{"formula": "monoclinic hafnium dioxide", "sg": "#14", "case": "S(O)-Zr(Hf) associate, charge +1, spin 1/2, on the O site with 3 Hf at a mean 2.08 Å, about C1 symmetry, nucleus: S with 2 O at 2.35 to 2.58 Å, 3 Hf at 2.43 to 2.78 Å and 1 Zr at 2.89 Å, part of the defect and with the most spin", "xc": "r2SCAN on HSE06 geometries", "remark": "this charge is never the stable one; the isotropic part lacks core polarization", "³³S Fermi contact hyperfine coupling [MHz]": 49.8, "b(³³S) [A∥ = a + 2b] [MHz]": 56.2}
{"formula": "zinc blende boron nitride", "case": "O(N)-S(N) associate, charge +1, spin 1/2, about Cs symmetry, nucleus: S with 4 B at 1.70 to 1.79 Å, part of the defect, 1.7 Å from the atom with the most spin", "xc": "HSE06", "remark": "this charge is never the stable one; the isotropic part lacks core polarization", "³³S Fermi contact hyperfine coupling [MHz]": -14.3, "b(³³S) [A∥ = a + 2b] [MHz]": -0.76}
{"formula": "zincite (zinc monoxide)", "case": "S(O)-S(O) associate, charge +1, spin 1/2, about Cs symmetry, nucleus: S with 4 Zn at 2.27 to 2.34 Å, part of the defect and with the most spin, mean of 2 alike", "xc": "DD-PBE0 on HSE06 geometries", "remark": "this charge is never the stable one; the isotropic part lacks core polarization", "³³S Fermi contact hyperfine coupling [MHz]": 29.7, "b(³³S) [A∥ = a + 2b] [MHz]": 38.0}
{"formula": "diamond-cubic germanium", "sg": "#227", "case": "S(Ge)-V(Ge) associate, at the measured lattice, charge -1, spin 1/2, about Cs symmetry, nucleus: S with 3 Ge at 2.41 Å, part of the defect, 3.84 Å from the atom with the most spin", "xc": "HSE06", "remark": "probably depends on the cell's size; sensitive to the k-mesh; the isotropic part lacks core polarization", "³³S Fermi contact hyperfine coupling [MHz]": -0.41, "b(³³S) [A∥ = a + 2b] [MHz]": 0.33}
{"formula": "4H-carborundum", "sg": "#186", "case": "Be(Si)-S(C) associate, 4H polytype, charge +1, spin 1/2, on the hexagonal site of Si and the quasi-cubic site of C, about C1 symmetry, nucleus: S with 1 Be at 2.09 Å and 3 Si at 2.17 to 2.19 Å, part of the defect, 3.08 Å from the atom with the most spin", "xc": "HSE06", "remark": "the isotropic part lacks core polarization", "³³S Fermi contact hyperfine coupling [MHz]": 4.49, "b(³³S) [A∥ = a + 2b] [MHz]": 3.20}
{"formula": "quartz (silicon(IV) oxide)", "sg": "#154", "case": "As(Si)-S(O) associate, charge 0, spin 1/2, about C1 symmetry, nucleus: S with 1 Si at 2.07 Å and 1 As at 2.34 Å, part of the defect and with the most spin", "xc": "PBEsol on HSE06 geometries", "remark": "the isotropic part lacks core polarization", "³³S Fermi contact hyperfine coupling [MHz]": 19.4, "b(³³S) [A∥ = a + 2b] [MHz]": 45.6}